## LiPrO2 (P21/c), against: Si
G0W0@r2SCAN results
remark: 4f levels left out
theoretical band gap by G0W0: 5.70 eV

## Y2AlO4Cl (Pbcm)
G0W0@r2SCAN results
theoretical band gap by G0W0: 6.99 eV

## monoclinic InBrF2 (Cc, #9)
G0W0@r2SCAN results
theoretical band gap by G0W0: 4.21 eV

## orthorhombic MgGaAlO4 (Imma, #74), against: water
G0W0@r2SCAN results
theoretical band gap by G0W0: 6.57 eV

## orthorhombic Cs2GeAs2 (Ibam, #72)
G0W0@r2SCAN results
theoretical band gap by G0W0: 1.98 eV

## tetragonal LiTlCa2O4 (I4/mmm, #139), against: TiO2
G0W0@r2SCAN results
theoretical band gap by G0W0: 1.91 eV

## triclinic V2W8Mo2O35 (P-1, #2)
G0W0@r2SCAN results
theoretical band gap by G0W0: 2.46 eV

## monoclinic Hg2(S2)(SO4) (P21/m, #11)
G0W0@r2SCAN results
theoretical band gap by G0W0: 3.65 eV